Simulation summary

We ran r²SCAN on Y3Rh4B4C3 in I4/mmm and found that its average QTAIM atomic volume of Y is 13.8 Å³, its average QTAIM atomic volume of Rh is 16.3 Å³, its average QTAIM atomic volume of B is 5.6 Å³ and its average QTAIM atomic volume of C is 16.9 Å³.
We ran r²SCAN on ordered PtGa0.5Al1.5 in Pmc21 and found that its resistivity × MFP, worst axis is 17.0 ×10⁻¹⁶ Ω m².
We ran r²SCAN on Hf6NiIr5 in Immm and found that its absorption cross section per unit volume of a small sphere in water from 400 to 700 nm is 17 μm²/μm³ and its absorption cross section per unit volume of a small sphere in water from 700 to 1350 nm is 6.1 μm²/μm³.
When CaCuGe2O6 in C2/c is calculated with r²SCAN, the magnetic moment at the Cu site is 0.66 Bohr magnetons.